First-principles data

We ran HSE06@PBE on Ge2SSe3 (C2) and found that its computed lowest direct band-gap energy E_dir is 2.703 eV. When Ba2ZrTiO6 (I4/mmm) (on the lattice of Sr2ZrTiO6) is calculated with HSE, the computed lowest direct band-gap energy E_dir is 4.044 eV.